Calculations on Cs1 F6 Rb1 Sn1 (P3m1) (-1% biaxial strain in the (10-10) plane) with DFT-PBEsol (remark: doubtful) yield a reciprocal of the direction-averaged inverse hole effective mass of 8.551 m_0. With DFT-r2SCAN, we obtain for Al2 As2 Ga1 P1 (Cm) (-1.5% biaxial strain in the (001) plane) a reciprocal of the direction-averaged inverse hole effective mass of 0.261 m_0.